DFT results

Task: estimate the r²SCAN+SOC result for tetragonal NbW3Mo2 (space group P4/mmm, no. 123).
Answer: N(E) within ~0.2 eV of EF 0.438 states/eV per atom

Task: estimate the r²SCAN result for Ti5CrRh4 (space group P4/mmm).
Answer: N(E) within ~0.2 eV of EF 0.796 states/eV per atom